First-principles data

| formula | space group | case | theory | remark | result |
|---|---|---|---|---|---|
| cubic ZrFeCo4 | F-43m, cubic | -1.2% (001) biaxial strain | CHGNet 0.3.0 (machine-learned potential) | - | energy relative to the unstrained cell 1.963 meV/atom; mean in-plane stress, positive in tension -2.130 GPa |
| cubic LaAlF6 | Fm-3m, cubic | -1% uniaxial strain parallel to [110] | r²SCAN | - | energy relative to the unstrained cell 0.246 meV/atom; uniaxial stress, positive in tension -0.442 GPa |
| orthorhombic Zr2Te | Cmcm, orthorhombic | -1.5% (010) biaxial strain | MACE-MPA-0 (machine-learned potential) | - | energy relative to the unstrained cell 5.192 meV/atom; mean in-plane stress, positive in tension -2.603 GPa |
| kyanite (Al2SiO5) | P-1, triclinic | +2% (001) biaxial strain | rigid-ion Morse (force field) | doubtful: a label or description may not fit the structure that was computed | energy relative to the unstrained cell 7.420 meV/atom; mean in-plane stress, positive in tension 6.311 GPa |
| trigonal NbCr3Al2C2 | P3m1, trigonal | (0001) plane strained biaxially by -3%, remaining dimensions unchanged | PBEsol | - | energy relative to the unstrained cell 32.35 meV/atom; mean in-plane stress, positive in tension -15.67 GPa |
| orthorhombic copper cadmium tin selenide | Pmm2, orthorhombic | applied [001]–[010] shear of +3% | PET-OMat-S (machine-learned potential) | - | energy relative to the unstrained cell 1.942 meV/atom; shear stress 0.813 GPa |
| 3R delafossite YCuO2 | - | -2.4% (10-10) biaxial strain | PET-OMAD-S (machine-learned potential) | - | energy relative to the unstrained cell 14.85 meV/atom; mean in-plane stress, positive in tension -6.615 GPa |
| orthorhombic Ag3Zn6Ga2BO12 | I222, orthorhombic | +2.25% (010) biaxial strain | PBEsol | - | energy relative to the unstrained cell 3.836 meV/atom; mean in-plane stress, positive in tension 2.351 GPa |
| orthorhombic Si2CN4 | Aea2, orthorhombic | -4.5% (010) biaxial strain | r²SCAN | - | energy relative to the unstrained cell 31.37 meV/atom; mean in-plane stress, positive in tension -8.791 GPa |
| orthorhombic Ru2CoNiSi4 | Cmmm, orthorhombic | (010) plane strained biaxially by +1.5%, remaining dimensions unchanged | SevenNet-0 (machine-learned potential) | - | energy relative to the unstrained cell 7.592 meV/atom; mean in-plane stress, positive in tension 6.539 GPa |
| LaY3Ge2Mo2O16 | C2 | -1.5% biaxial strain in the (010) plane | PBEsol | - | energy relative to the unstrained cell 5.268 meV/atom; mean in-plane stress, positive in tension -4.685 GPa |
| monoclinic MgMnO2 | P21/m, monoclinic | applied [100]–[010] shear of +1.5% | PET-OMat-S (machine-learned potential) | - | energy relative to the unstrained cell 0.533 meV/atom; shear stress 1.094 GPa |
| PtPdGeSi | Pm | -1% uniaxial strain along [001] | SevenNet-l3i5 (machine-learned potential) | - | energy relative to the unstrained cell 0.332 meV/atom; uniaxial stress, positive in tension -0.668 GPa |
| tetragonal Fr2AsOF5 | I4mm, tetragonal | -2.4% uniaxial strain parallel to [110] | r2SCAN+D4 | - | energy relative to the unstrained cell 0.609 meV/atom; uniaxial stress, positive in tension -0.371 GPa |
| rhombohedral Ba2LaSbO6 | R-3, rhombohedral | -0.5% (0001) biaxial strain | PET-OMat-S (machine-learned potential) | - | energy relative to the unstrained cell 0.474 meV/atom; mean in-plane stress, positive in tension -0.921 GPa |
| tetragonal HfZr4Zn | P4/mmm, tetragonal | +0.75% (100) biaxial strain | PET-OMat-S (machine-learned potential) | - | energy relative to the unstrained cell 1.107 meV/atom; mean in-plane stress, positive in tension 1.084 GPa |